RhBiSe (P213), at 10 GPa | PET-OMat-S (machine-learned potential) | lowest zone-center optical phonon frequency (negative if imaginary): 71.69 1/cm
InGa2B2Sb5 (R3m) | DFT (r2SCAN) | density: 5.736 g/cm3 | average nearest-neighbor distance: 2.457 Å | a: 4.140 Å | cell length c: 51.78 Å | mean first-shell distance ⟨R⟩ for the Sb site: 2.500 Å
In2AlBi3 (Cm) | DFT (r2SCAN) | ΔEf: 0.09 eV atom⁻¹
YZrIr2Al (I-4m2), +1.2% uniaxial strain along [001] | PET-OMat-S (machine-learned potential) | energy relative to the unstrained structure: 1.188 meV/atom | applied uniaxial stress (σ > 0 for tension): 1.573 GPa
Cu3Au-type VIr3, under uniaxial strain of +3% in the [001] direction, other dimensions fixed | DFT (PBEsol) (remark: without LO-TO splitting) | highest Γ-point phonon frequency: 177 1/cm
MgWCl6 (R-3) | DFT (PBEsol) | second-order elastic constant C33: 65.36 GPa | second-order elastic constant C44: 24.92 GPa | Poisson's ratio (Hill): 0.217 | polycrystalline P-wave velocity: 3.783 km s⁻¹ | polycrystalline shear wave velocity: 2.275 km s⁻¹ | Debye temperature from elastic constants: 267.2 K
MnInAl (P42/mmc) | v2-sregTM (remark: not the ground state) | net magnetization: 0.63 μB/atom
TaZn3 (P-6m2) | DFT (PBEsol) | second-order elastic constant C13: 74.64 GPa | second-order elastic constant C33: 226.2 GPa | second-order elastic constant C44: 63.82 GPa | direction-averaged Drude plasma frequency: 5.617 eV | in-plane Drude plasma frequency: 6.298 eV | orientation-averaged ρλ product: 9.942 10⁻¹⁶ Ω m²
TaIrCoNi (I-4m2), at the lattice parameters of TaIrPtNi | DFT (r2SCAN) | density of states within about 0.2 eV of the Fermi energy: 0.827 states/eV per atom | mean magnitude of the group velocity on the Fermi surface: 2.657 10⁵ m/s | spin polarization near the Fermi level: -47.76 % | highest spin magnetic moment among all atomic sites: 1.705 μ_B
BeZn3Se3Te (Pmm2) | hybrid DFT (HSE06) | lowest zone-center optical phonon frequency (negative if imaginary): 52.90 1/cm
AlNbO4 (Pnc2) | evGW@r2SCAN | calculated bandgap: 5.76 eV
ordered Si0.3Ge0.7 (R3m), (0001) plane strained biaxially by +2% | r2SCAN+SOC | energy relative to the unstrained structure: 10.26 meV/atom | ⟨σ∥⟩ (tension positive): 3.604 GPa